DFT results

PBEsol predicts that a neutral Co-on-Sn antisite in Zr3CoAl3Sn2 (space group P31m) (27-atom cell, from the pure elements) has a formation energy of 0.07 eV.

HSE06 predicts that the trigonal ordered K1.5Na1.5Bi(11-20) surface (space group P3m1) (slab thickness = 5.6 Å) has an ionization potential of 2.78 eV.

optB88-vdW gives a Ga(In) center in rhombohedral bismuth indate (BiInO3) (space group R3c) (1 out of 8) (remark: doubtful: it includes the strain energy of another functional's geometry) a substitution energy of -0.33 eV.

HISS gives the (11-20) surface plane of rhombohedral dimolybdenum carbide (Mo2C) (space group R-3m) (slab thickness = 5.9 Å) a work function of 4.02 eV. Experiment gives Mo2C (phase not stated) a work function of 4.74 eV.

PBEsol predicts that a S(Se)⁰ center in rhombohedral Y8NSe3S3 (space group R-3m) (supercell of 30 atoms) has a density of states within about 0.4 eV of the Fermi level of 0.396 states/eV per atom.

LDA predicts that Ni3Si4 (space group P-1) has a density of states within about 0.4 eV of the Fermi level of 0.327 states/eV per atom.

HSE06+D3(BJ) gives a two-dimensional (2D) nanosheet of monoclinic HfSTe (space group Pm) (1-layer slab) (remark: doubtful: the cells may differ in a second way, such as a distortion that only some of them made, so their differences needn't come from the stated change) an electron affinity of 4.71 eV.

PBEsol predicts that a Vac(Ba)⁰ center in trigonal Ba2SrAu6 (space group P-31m) (27-atom supercell, referenced to the pure elements) has a formation energy of 3.61 eV.